Q: What does DFT (LDA) give for Ta2Co (I4/mcm)?
A: The density of states within about 0.4 eV of the Fermi level is 0.930 states/eV per atom.

Task: estimate the DFT-PBEsol result for the point defect V_{Ag} (q = 0) (site 1 of 2) in Ag2SbSnTe4 (P2/m, monoclinic) (supercell size: 32 atoms).
Answer: density of states within about 0.4 eV of the Fermi level 0.365 states/eV per atom

Task: estimate the DFT-PBEsol result for Cu3Ti5 (P4/mmm, tetragonal).
Answer: density of states within about 0.4 eV of the Fermi level 0.915 states/eV per atom

Task: estimate the r²SCAN+SOC result for the point defect N_{i} (q = 0) in BaKO6Ta2 (Fm-3m, cubic) (supercell size: 30 atoms).
Answer: density of states within about 0.4 eV of the Fermi level 0.147 states/eV per atom

Task: estimate the DFT-HSE06 result for KBa3Nb4O12 (P4/mmm).
Answer: density of states within about 0.4 eV of the Fermi level 0.199 states/eV per atom

Task: estimate the HISS result for the point defect Al_{Sn} (5-fold site) in Au8Ba3Sn3 (P-1, triclinic) (1 out of 6).
Answer: density of states within about 0.4 eV of the Fermi level 0.339 states/eV per atom

Task: estimate the OFR2 result for the point defect Ni_{Zn} in Ga3VZn3 (R-3m, rhombohedral) (1 out of 12).
Answer: density of states within about 0.4 eV of the Fermi level 0.276 states/eV per atom

Measurements on CoPt3 (Pm-3m) find an ordered moment of 1.64 μB (Cu3Au type, for Co, atomically ordered).
Task: estimate the r²SCAN+rVV10 result for CoPt3 (Pm-3m).
Answer: density of states within about 0.4 eV of the Fermi level 0.785 states/eV per atom, spin polarisation near the Fermi level -17.73 % and largest spin moment on one atom 2.271 μB

Q: What does DFT (LDA) give for the point defect P_{N} in InNZr2 MAX phase (1 out of 8)?
A: The density of states within about 0.4 eV of the Fermi level is 0.426 states/eV per atom.

Q: What does BEEF-vdW give for Ge2Sc3 (R-3, rhombohedral)?
A: The density of states within about 0.4 eV of the Fermi level is 0.762 states/eV per atom.

Task: estimate the mBEEF result for A15 SnTa3.
Answer: density of states within about 0.4 eV of the Fermi level 0.988 states/eV per atom

Q: What does SCAN+rVV10 give for the point defect Ru_{Ta} (7-fold site) in B4Ta3 (Immm, orthorhombic) (1 out of 15)?
A: The density of states within about 0.4 eV of the Fermi level is 0.290 states/eV per atom.

Q: What does DFT-PBEsol give for the point defect V_{Zn} (q = 0) in AuCuRhZn (F-43m, cubic) (supercell size: 32 atoms)?
A: The density of states within about 0.4 eV of the Fermi level is 0.483 states/eV per atom.

Task: estimate the DFT-r2SCAN result for the point defect Cd_{Sc} in CuMgNiSc (F-43m, cubic) (1 out of 8).
Answer: density of states within about 0.4 eV of the Fermi level 0.574 states/eV per atom

Task: estimate the LDA (VWN) result for the point defect Hg_{Ga} (3-fold site) in Ga6Sr (P4/mmm, tetragonal) (1 out of 24).
Answer: density of states within about 0.4 eV of the Fermi level 0.311 states/eV per atom

Q: What does DFT-HSE06 give for Al3LaNi2 (P6/mmm, hexagonal)?
A: The density of states within about 0.4 eV of the Fermi level is 0.486 states/eV per atom.

Task: estimate the DFT-HSE06 result for ordered Ta0.6Nb0.4C (Immm, orthorhombic).
Answer: density of states within about 0.4 eV of the Fermi level 0.288 states/eV per atom

Q: What does DFT-HSE06 give for C4MoSi3 (P1, triclinic)?
A: The density of states within about 0.4 eV of the Fermi level is 0.162 states/eV per atom.

Task: estimate the DFT-PBEsol result for the point defect Ni_{Cu} (site 1 of 4) in Au2Cu4PdSn5 (P3m1, trigonal) (1 out of 12).
Answer: density of states within about 0.4 eV of the Fermi level 0.415 states/eV per atom

Task: estimate the DFT-PBEsol result for the point defect V_{C} (q = 0) (next to 1 Hf, 4 Nb and 1 Ta) in C3HfNbTa (P4mm, tetragonal) (supercell size: 48 atoms).
Answer: density of states within about 0.4 eV of the Fermi level 0.296 states/eV per atom

Q: What does DFT-PBEsol give for CrNi3 (P4/mmm, tetragonal)?
A: The density of states within about 0.4 eV of the Fermi level is 1.458 states/eV per atom.

Q: What does DFT-r2SCAN give for the point defect Au_{Co} in Ni2In-type CoGeMn (1 out of 12)?
A: The density of states within about 0.4 eV of the Fermi level is 0.449 states/eV per atom, the spin polarisation near the Fermi level is -14.05 % and the largest spin moment on one atom is 3.731 μB.

Q: What does DFT-PBEsol give for trigonal BaSi2 (P-3m1)?
A: The density of states within about 0.4 eV of the Fermi level is 0.366 states/eV per atom.

Task: estimate the DFT-HSE06 result for the point defect Cu_{Mg} (next to 4 Ir, 4 Mg and 3 Si) in ordered Mg1.5Zn0.5IrSi (P3m1, trigonal) (1 out of 12).
Answer: density of states within about 0.4 eV of the Fermi level 0.247 states/eV per atom

Task: estimate the HSEsol result for a neutral Ag vacancy (site 1 of 2) in Ba5Ag2Sn (Fmmm) (32-atom cell).
Answer: density of states within about 0.4 eV of the Fermi level 0.800 states/eV per atom

Task: estimate the HSE03 result for the point defect V_{Hf} (q = 0) in HfK2O6Ta (Fm-3m, cubic) (supercell size: 40 atoms).
Answer: density of states within about 0.4 eV of the Fermi level 0.644 states/eV per atom

Task: estimate the DFT-PBEsol result for the point defect La_{Y} (site 2 of 4) in CuSn8Y4 (Pmm2, orthorhombic) (1 out of 8).
Answer: density of states within about 0.4 eV of the Fermi level 0.379 states/eV per atom

Q: What does optB88-vdW give for Ge substituting for Ga in Ta2GaC MAX phase (P63/mmc) (1 in 8)?
A: The density of states within about 0.4 eV of the Fermi level is 0.382 states/eV per atom.

Q: What does DFT-PBEsol give for the point defect V_{Ga} (q = 0) in AlAu2GaY (P4/nmm, tetragonal) (supercell size: 30 atoms)?
A: The density of states within about 0.4 eV of the Fermi level is 0.471 states/eV per atom.

Q: What does DFT-PBEsol give for Bi2In9Sn (P4/mmm, tetragonal)?
A: The density of states within about 0.4 eV of the Fermi level is 0.521 states/eV per atom.

Q: What does MVS give for the point defect Hf_{Ti} (14-fold site) in TiW (I4/mmm, tetragonal) (1 out of 16)?
A: The density of states within about 0.4 eV of the Fermi level is 1.226 states/eV per atom.

Task: estimate the HISS result for the point defect Mg_{Ag} (next to 12 Ag) in Ag3Pt (P-6m2, hexagonal) (with 8.33% magnesium).
Answer: density of states within about 0.4 eV of the Fermi level 0.324 states/eV per atom